First-principles data

Task: estimate the r²SCAN+U result for SrZnCo2F8 (P2/m) (remark: has imaginary modes; without LO-TO splitting).
Answer: top zone-centre optical mode 497 1/cm

Task: estimate the r²SCAN+rVV10 and r²SCAN result for C3H4AgN3 (Pna21).
Answer: stiffness coefficient c11 71.3 GPa, stiffness coefficient c12 49.4 GPa, stiffness coefficient c13 15.5 GPa, stiffness coefficient c22 91.3 GPa, stiffness coefficient c23 16.7 GPa and stiffness coefficient c33 25.9 GPa

Task: estimate the HSE06 with spin–orbit coupling result for holes in YScWO6 (P-31c).
Answer: maximum S²σ/τ at 300 K 26 ×10¹⁰ W/(m K² s), maximum S²σ/τ at 600 K 32 ×10¹⁰ W/(m K² s) and maximum S²σ/τ at 900 K 32 ×10¹⁰ W/(m K² s)

Q: What does HSE06 with spin–orbit coupling give for valence-band holes in YAs3O9 (No. 9) (remark: The holes are so heavy that they may hop rather than move in bands, which the calculation assumes)?
A: The thermopower at 600 K for a doping level of 1e+18 cm⁻³ is 766 μV K⁻¹, the thermopower at 600 K for a doping level of 1e+19 cm⁻³ is 568 μV K⁻¹, the thermopower at 600 K for a doping level of 1e+20 cm⁻³ is 369 μV K⁻¹ and the thermopower at 600 K for a doping level of 1e+21 cm⁻³ is 170 μV K⁻¹.